Calculated properties

CsNa2TaSe3S in Cm by SevenNet-0+D3(BJ) (machine-learned potential) (remark: doubtful: it relaxed to a cell whose proportions differ from the given one's by over 8%) -> formation energy -1.09 eV per atom
ordered Ba1.5Ca0.5HfO4 in P-3m1 by GW (G₀W₀@HSE06) -> calculated smallest direct gap 5.776 eV
Cu3N in Pm-3m by PBEsol+D3(BJ) -> calculated band gap 0.00 eV [measured: band gap = 1.75 eV]
Rh2CoPb in I4/mmm by LDA -> lowest optical phonon at the zone centre (negative if imaginary) 135.4 cm⁻¹
PtRhNi in P3m1 by r2SCAN+rVV10 -> net magnetic moment 0.75 μB per atom
Sc3Zn4 in I4/mmm by PBEsol (remark: without LO-TO splitting) -> highest zone-center phonon frequency 217 cm⁻¹
Co2NiPt2 in R3m by PBEsol (remark: without LO-TO splitting) -> highest zone-center phonon frequency 228 cm⁻¹
SnReS4 in C2/m, at a pressure of 4 GPa by LDA+SOC -> calculated band gap 0.00 eV